{"formula": "the gas-phase reaction Rh(hfac)(chd) + NH3 → Rh(NH2)(chd) + Hhfac", "case": "chd: 1,3-cyclohexadiene, hfac: hexafluoroacetylacetonato", "xc": "r²SCAN-D4//PBE0-D3(BJ)", "remark": "not checked against measurements", "enthalpy of reaction at 298 K [kJ/mol]": 162.3}
{"formula": "HCN on hydroxylated α-Al2O3(0001) with 15.3 bridging OH per nm²", "case": "intact molecule, surface coverage 0.73 nm^-2", "xc": "rev-vdW-DF2//r²SCAN+rVV10", "remark": "not checked against measurements", "adsorption energy, defined as E(adsorbate/surface) − E(surface) − E(free adsorbate) [eV]": -0.39}
{"formula": "gas-phase reaction SiMe3I → SiMe3 + I", "xc": "ωB97M-V//PBE0-D3(BJ) in PySCF", "ΔH_diss(298 K) of the bond [kJ/mol]": 337.5}
{"formula": "surface reaction BHCl2_ads → BCl2_ads + H_ads on single-crystal W(110)", "xc": "rev-vdW-DF2", "remark": "not checked against measurements", "reaction energy at infinite separation of the adsorbed species [eV]": 0.09}
{"formula": "SiO on Si-terminated Mo5Si3(110)", "xc": "rev-vdW-DF2", "shortest interfacial O–Mo bond, adsorbate O to surface Mo [Å]": 2.09, "shortest bond from adsorbate Si to surface Si [Å]": 2.43, "shortest interfacial Si–Mo bond, adsorbate Si to surface Mo [Å]": 2.72, "O–Si bond distance in the adsorbate [Å]": 1.73}
{"formula": "W at the Mo(110)/TaN(0001) coincidence interface with Ta-terminated WC-type TaN", "case": "one solute atom per 1.05 nm², with TaN strained 1.4% and -0.7% to fit a 15:14 surface-cell match at 0.4° rotation", "xc": "RPBE", "remark": "the same calculation in r2SCAN missed its lab check; an idealized interface, with no sites tried inside the TaN", "Rice-Wang change in work of separation per solute atom, solute on the Mo fracture surface (negative if embrittling) [eV]": 0.02}
{"formula": "reaction Al(CH3)3* → Al(CH3)2* + CH3* on Al/Ni-terminated NiAl(110) precovered with 7.5 Cl per nm²", "case": "surface cell area 0.94 nm²", "xc": "harmonic transition-state theory on optB88-vdW//rev-vdW-DF2", "remark": "the same calculation in rev-vdW-DF2 missed its lab check on clean surfaces' barriers", "log10(k_f/s⁻¹) at 200 °C": 1.9, "log10(k_f/s⁻¹) at 300 °C": 3.4, "log10(k_f/s⁻¹) at 400 °C": 4.4, "log10(reaction probability per collision from the gas) at 300 °C, site blocking by the layer ignored": -7.4}
{"formula": "surface reaction CH3C(CH2)CH3_ads → CH3C(CH)CH3_ads + H_ads on single-crystal Rh(111)", "xc": "RPBE//rev-vdW-DF2", "activation barrier relative to the adsorbed reactant [eV]": 0.45, "energy of the activated complex relative to the reactant in the gas phase [eV]": 0.48}
{"formula": "gas-phase reaction GaMe2(OiPr) + H2O → GaMe(OH)(OiPr) + CH4", "xc": "r²SCAN-D4//PBE0-D3(BJ)", "remark": "not checked against measurements", "enthalpy of reaction at 298 K [kJ/mol]": -75.8}
{"formula": "metal-ferroelectric-metal stack of (001)-oriented P4mm BaTiO3 and V(001) electrodes at zero bias", "case": "16 cation planes thick, ending in TiO2 below and BaO above, bcc V strained to fit the film, abrupt single-domain model, polarized away from the top interface", "xc": "r²SCAN+rVV10", "remark": "not checked against measurements; the electrode is strained by up to 5.9%", "out-of-plane strain at the film center relative to bulk with the same in-plane lattice parameters [%]": 0.3}
{"formula": "monoclinic ZrO2", "sg": "P21/c", "case": "Si on Zr's site, net spin 1 μB at charge +1 and 0 μB at charge 0, in a metastable form at charge 0", "xc": "HISS", "remark": "it has rearranged away from the named sites; such values missed their lab check", "reorganisation energy λ for q = +1, starting at the q = 0 equilibrium geometry [eV]": 1.57, "S (q = +1, from the q = 0 geometry)": 39, "effective vibrational quantum ħΩ at charge +1 along the generalized coordinate Q between charge states +1 and 0 [meV]": 36, "reorganisation energy λ for q = 0, starting at the q = +1 equilibrium geometry [eV]": 1.64, "S (q = 0, from the q = +1 geometry)": 38, "effective vibrational quantum ħΩ at charge 0 along the generalized coordinate Q between charge states +1 and 0 [meV]": 40}
{"formula": "gas-phase dissociation Al(C5Me5)Me2⁺ → AlMe2 + C5Me5⁺", "xc": "ωB97M-V//ωB97X-D3(BJ)", "remark": "not checked against measurements", "dissociation energy at 0 K [eV]": 3.28}
{"formula": "Mg segregated at the Σ3 (111)[1-10] symmetric tilt grain boundary in fcc Al", "case": "1 solute atom per 0.83 nm²", "xc": "RPBE", "remark": "the same calculation in r2SCAN missed its lab check", "E_seg,min (from a bulk Al substitutional site, negative if bound) [eV]": -0.03}
{"formula": "gas-phase SiCl homolysis to Si and Cl", "xc": "ωB97M-V//ωB97X-D3(BJ)", "remark": "not checked against measurements", "BDE at 0 K [eV]": 4.47}
{"formula": "Pca2_1 ZrO2:(Y,Ti) with 12.5% Y and 6.25% Ti on the cation sublattice and 3.12% charge-compensating V_O on the O sublattice", "case": "stress-free, one Zr26Y4Ti2O62 SQS, monodomain, 1 = long axis, 3 = polarization direction with fluorite as the nonpolar reference", "xc": "hybrid DFT (HSE06)", "remark": "not checked against measurements; the polar phase is strongly distorted", "piezoelectric coefficient d33 [pm/V]": -0.5, "piezoelectric coefficient d31 [pm/V]": -1.5, "piezoelectric coefficient d32 [pm/V]": -0.8, "piezoelectric coefficient d15 [pm/V]": 0.1, "piezoelectric coefficient d24 [pm/V]": 10.8, "film piezoelectric modulus d33,f under substrate clamping, along c [pm/V]": -1.18}
{"formula": "non-crystalline SiO2 with 4.1 surface OH groups per square nanometer", "case": "Mo(CO)6 adsorbed on a full inhibitor layer of butylphosphonic acid (bound by BuPO3H2 + OH* → PC4H10O3* + H2O; 3.4 per nm²), less one molecule per cell,, 1.45 nm² supercell", "xc": "transition-state theory on optB88-vdW//r²SCAN+rVV10", "remark": "not checked against measurements; one patch of a glass that a learned potential made; the slab has a lower form; with estimated vibrations", "Arrhenius activation energy of molecular desorption at 250 °C [eV]": 1.14, "log10 of the molecular desorption rate constant in s⁻¹ at 150 °C": 2.8, "log10 of the molecular desorption rate constant in s⁻¹ at 250 °C": 5.4, "log10 of the molecular desorption rate constant in s⁻¹ at 350 °C": 7.2}
{"formula": "amorphous InGaZnO4 with one added Sc atom", "case": "E_F at midgap", "xc": "PBEsol on r²SCAN geometries", "remark": "not checked against measurements; a learned potential made the glass", "thermodynamically stable charge state [e]": 3}
{"formula": "vacancy-compensated Y-doped Hf0.5Zr0.5O2 (monoclinic, P21/c) with 6.25% Y on cation sites and 1.56% vacancies on O sites", "case": "epitaxial constraint: polar phase (111), biaxial strain +2%, orientation of lowest energy for this phase, 1 SQS, Hf15Zr15Y2O63", "xc": "r²SCAN+rVV10", "ECN of O": 3.4, "average bond distance of O to its bonded neighbors [Å]": 2.131}
{"formula": "gas-phase reaction TiCl3(iPr-amd) → TiCl3 + iPr-amd", "case": "iPr-amd: N,N'-diisopropylacetamidinato", "xc": "a collision-limit estimate on ωB97M-V//PBE0-D3(BJ)", "remark": "not checked against measurements; unsure, as CCSD(T) disagrees", "log10(k∞,max/s⁻¹) at 200 °C": -15.5, "log10(k∞,max/s⁻¹) at 300 °C": -9.3, "log10(k∞,max/s⁻¹) at 400 °C": -4.9}
{"formula": "atomic B on the stepped Mo(321) surface", "case": "1.8 × 10¹⁴ B atoms/cm², lowest-energy position", "xc": "RPBE on rescaled rev-vdW-DF2 geometries", "remark": "the same calculation in rev-vdW-DF2 missed its lab check on pure metals", "binding energy of B to the surface with respect to gaseous BH3 minus 3/2 H2 (negative when exothermic) [eV]": -1.01}
{"formula": "diamond cubic Si", "case": "carbon-zinc pair (C_{Si}–Zn_{Si}), charge 0, spin 1, about C3v symmetry, nucleus: Si with 4 Si at 2.35 to 2.37 Å, 3.86 Å from the atom with the most spin, mean of 6 alike", "xc": "hybrid DFT (HSE06)", "remark": "the isotropic part lacks core polarization", "isotropic hyperfine constant a(²⁹Si) [MHz]": -7.00, "silicon-29 dipolar hyperfine coupling constant (A∥ − A_iso)/2 [MHz]": -2.54}
{"formula": "a-InZnO (In:Zn = 1:5)", "case": "O atom (bonded to 1 In and 3 Zn; 3.73 Å from the defect) at an O vacancy (charge 0; the missing O was bonded to 4 Zn; nearest metals Zn at 1.4 Å, Zn at 1.7 Å, Zn at 2.1 Å, Zn at 2.5 Å and Zn at 3.6 Å)", "xc": "LAK on r²SCAN geometries", "remark": "such values missed their lab check; a learned potential made the glass", "C_Q(¹⁷O) [MHz]": 5.48}
{"formula": "adsorbed SiHCH2CHCH2 on the Ni-terminated (100) surface of δ-Ni2Si (axis convention b < a < c)", "xc": "rev-vdW-DF2", "remark": "this method missed its lab check", "E_form (ref. CH4(g), SiH4(g), H2(g)) [eV]": 0.96}
{"formula": "gaseous Ru(PF3)3", "case": "name: tris(trifluorophosphine)ruthenium", "xc": "ωB97X-D3(BJ)", "remark": "a ground state's spin is unsure", "vibrational zero-point energy [eV]": 0.892}